Simulation summary

According to PBEsol on HSE06 bands with spin–orbit coupling, BeZnO2 (space group I-42d) has an isotropically averaged electron mobility μ_e at 300 K of 179.4 cm²/Vs, an electron mobility in the ab plane at 300 K of 191.4 cm²/Vs, a c-axis electron mobility μ_n (300 K) of 155.4 cm²/Vs, a μ_n (∥ strain plane, avg., 300 K) of 173.4 cm²/Vs and an out-of-plane component of the electron mobility μ_n under in-plane strain (300 K) of 191.4 cm²/Vs.
According to PET-OMat-S (machine-learned potential), MgZn₂Se₂Te (space group P3m1) has a mean atomic volume of 26.9 Å^3/atom.
According to r2SCAN meta-GGA, PtN2 (space group Pa-3) (+0.75% uniaxial strain along [001]) has an E_strain of 1.188 meV/atom and a uniaxial normal stress (compression negative) of 5.383 GPa.
According to SevenNet-l3i5 (machine-learned potential), Ir₅Pt₃ (space group P4/mmm) has a min. optical phonon freq. at Γ (imag. as negative) of 41.42 1/cm.
At the HSE06 hybrid DFT level, Zr₂AgAl (space group P4/mmm) (uniaxially strained by +0.5% along [110]) (remark: without LO-TO splitting) shows a highest optical phonon frequency at Γ of 298 1/cm.
At the HSE06+BSE level, HgHfCl₆ (space group R3̄) shows an E_b (lowest direct exciton) of 0.613 eV and a refractive index at 589 nm including excitonic effects of 2.259.
At the PET-MAD-S 1.6 (machine-learned potential) level, GaAlBP₃ (space group C222₁) shows a Debye temperature (elastic) of 599.8 K.
At the HSE06+D3(BJ) level, Ti₂WMoS₂Se₆ (space group Pmm2) ((010) plane strained biaxially by +1%) shows a calculated bandgap energy of 0.00 eV.
According to DFT (PBEsol), Zn₃HgW₂O₈ (space group P1) (uniaxially strained by +1.2% along [001]) has an E_strain of 0.353 meV/atom and a uniaxial normal stress (compression negative) of 0.681 GPa.
According to RS-DDH, Cs₅ClI₄ (space group Immm) (same cell size and shape as Rb₅ClI₄) has a calculated min. direct gap of 6.500 eV.
According to r2SCANh, Cs2AlH5 (space group P4/mmm) has a mean atomic volume of 19.8 Å^3/atom.
At the DFT-LDA level, CaO (space group P6₃/mmc) ((0001) plane strained biaxially by +0.75%) shows an E_strain of 1.378 meV/atom and a mean biaxial stress (tension positive) of 2.238 GPa.